First-principles data

At the HISS level, the Zr_W defect in TaW2Mo5 in I4/mmm, tetragonal (1 in every 8 substituted) shows a DOS near EF (about ±0.4 eV) of 0.360 states/eV per atom. According to r²SCAN+D3(BJ)-ATM, the Se_i^× defect in Hf2SnSe6 in C2/m, monoclinic (relative to the pure elements, supercell of 27 atoms) has a formation energy E_f of 1.81 eV. At the HSEsol level, Ga4P3Bi in P-43m, cubic shows a calculated electronic band gap of 0.59 eV. At the DFT (PBEsol) level, the GdLa2O3 (10-10) surface in P-3m1, trigonal (9.2 Å thin film) (remark: doubtful: the result may have an error that comes from the set-up or the analysis) shows a largest single-site spin moment (m_max) of 6.814 μ_B. According to DFT (LDA), a 2D slab of Ag2HfCl6 in P-31m, trigonal (thickness of 3 layers) has a calculated electronic band gap of 2.32 eV. At the EAM (force field) level, the Ta8W (100) surface in I4/mmm, tetragonal (9.8 Å thin film) shows a specific surface energy of 2.38 J m-2. At the r²SCAN+SOC level, the HfTiTa2Ge2 (100) surface in I4mm, tetragonal (5.7 Å thin film) shows a DOS near EF (about ±0.2 eV) of 1.106 states/eV per atom. At the PET-OMAD-S (machine-learned potential) level, the RhPd4Zn5 (101) surface in P4/mmm, tetragonal (11.9 Å thin film) shows a specific surface energy of 1.87 J m-2.